DFT results

| Crystal | Symmetry | Functional | Remark | Result |
|---|---|---|---|---|
| Mg3PtGa3Ge2 | P-62m | PET-OMAD-S (machine-learned potential) | - | elastic modulus C44 32.81 GPa; polycrystalline Poisson's ratio ν (Hill average) 0.329; longitudinal sound velocity v_l (polycrystalline) 4.266 km s⁻¹; shear sound speed (polycrystalline) 2.156 km s⁻¹; Debye temperature derived from elastic moduli 276.8 K |
| InSbS2 | P4/mmm | MACE-MPA-0 (machine-learned potential) | - | elastic modulus C44 4.10 GPa; polycrystalline Poisson's ratio ν (Hill average) 0.402; longitudinal sound velocity v_l (polycrystalline) 3.706 km s⁻¹; shear sound speed (polycrystalline) 1.503 km s⁻¹; Debye temperature derived from elastic moduli 176.5 K |
| SrCa2Zn | P4mm | PET-OMAD-S (machine-learned potential) | - | elastic modulus C44 15.44 GPa; polycrystalline Poisson's ratio ν (Hill average) 0.228; longitudinal sound velocity v_l (polycrystalline) 3.731 km s⁻¹; shear sound speed (polycrystalline) 2.215 km s⁻¹; Debye temperature derived from elastic moduli 224.8 K |
| Hf2N | R-3m | r²SCAN | - | elastic modulus C44 5.07 GPa |
| TiCrRu6 | P4/mmm | PET-OMat-S (machine-learned potential) | - | elastic modulus C44 160.9 GPa; ω_max(Γ) of the simulation cell 220.6 cm-1; polycrystalline Poisson's ratio ν (Hill average) 0.300; longitudinal sound velocity v_l (polycrystalline) 6.040 km s⁻¹; shear sound speed (polycrystalline) 3.228 km s⁻¹; Debye temperature derived from elastic moduli 447.0 K |
| WZnAl2 | I-4m2 | HSE06 | - | elastic modulus C44 117.5 GPa; polycrystalline Poisson's ratio ν (Hill average) 0.205; longitudinal sound velocity v_l (polycrystalline) 6.021 km s⁻¹; shear sound speed (polycrystalline) 3.668 km s⁻¹; Debye temperature derived from elastic moduli 493.7 K |
| V2AuCu | P4/mmm | MACE-MPA-0 (machine-learned potential) | - | elastic modulus C44 104.5 GPa; polycrystalline Poisson's ratio ν (Hill average) 0.317; longitudinal sound velocity v_l (polycrystalline) 4.812 km s⁻¹; shear sound speed (polycrystalline) 2.493 km s⁻¹; Debye temperature derived from elastic moduli 342.8 K |
| AgCo2BO4 | I-42m | PBEsol | not the ground state | elastic modulus C44 50.10 GPa; maximum atom-resolved spin moment 2.395 Bohr magnetons; polycrystalline Poisson's ratio ν (Hill average) 0.389; longitudinal sound velocity v_l (polycrystalline) 6.098 km s⁻¹; shear sound speed (polycrystalline) 2.598 km s⁻¹; Debye temperature derived from elastic moduli 404.4 K |
| Zr8In | I4/mmm | PET-OMat-S (machine-learned potential) | - | elastic modulus C44 45.11 GPa; polycrystalline Poisson's ratio ν (Hill average) 0.344; longitudinal sound velocity v_l (polycrystalline) 4.276 km s⁻¹; shear sound speed (polycrystalline) 2.085 km s⁻¹; Debye temperature derived from elastic moduli 245.1 K |
| IrCuZn4Si2 | P-6m2 | PET-OMAD-S (machine-learned potential) | - | elastic modulus C44 22.46 GPa; polycrystalline Poisson's ratio ν (Hill average) 0.369; longitudinal sound velocity v_l (polycrystalline) 4.606 km s⁻¹; shear sound speed (polycrystalline) 2.097 km s⁻¹; Debye temperature derived from elastic moduli 290.3 K |
| In4Sn2TeS | I-4 | PET-MAD-S 1.6 (machine-learned potential) | - | elastic modulus C44 24.56 GPa; polycrystalline Poisson's ratio ν (Hill average) 0.305; longitudinal sound velocity v_l (polycrystalline) 3.464 km s⁻¹; shear sound speed (polycrystalline) 1.834 km s⁻¹; Debye temperature derived from elastic moduli 189.2 K |
| TaMnRu2 | P4/mmm | MACE-MPA-0 (machine-learned potential) | - | elastic modulus C44 137.2 GPa; polycrystalline Poisson's ratio ν (Hill average) 0.306; longitudinal sound velocity v_l (polycrystalline) 5.659 km s⁻¹; shear sound speed (polycrystalline) 2.994 km s⁻¹; Debye temperature derived from elastic moduli 406.1 K |
| Ti2CuGe | P4/mmm | PET-OMat-S (machine-learned potential) | - | elastic modulus C44 94.34 GPa; polycrystalline Poisson's ratio ν (Hill average) 0.327; longitudinal sound velocity v_l (polycrystalline) 5.422 km s⁻¹; shear sound speed (polycrystalline) 2.748 km s⁻¹; Debye temperature derived from elastic moduli 372.6 K |
| ZrPd2Mg | P63/mmc | PET-OMAD-S (machine-learned potential) | - | elastic modulus C44 29.42 GPa; polycrystalline Poisson's ratio ν (Hill average) 0.358; longitudinal sound velocity v_l (polycrystalline) 4.769 km s⁻¹; shear sound speed (polycrystalline) 2.242 km s⁻¹; Debye temperature derived from elastic moduli 289.3 K |
| Sc2N | P-3m1 | HSE06 | - | elastic modulus C44 -0.02 GPa |
| BeZn3O4 | P-4m2 | MACE-MPA-0+D3(BJ) (machine-learned potential) | - | elastic modulus C44 68.35 GPa; polycrystalline Poisson's ratio ν (Hill average) 0.341; longitudinal sound velocity v_l (polycrystalline) 6.411 km s⁻¹; shear sound speed (polycrystalline) 3.151 km s⁻¹; Debye temperature derived from elastic moduli 479.2 K |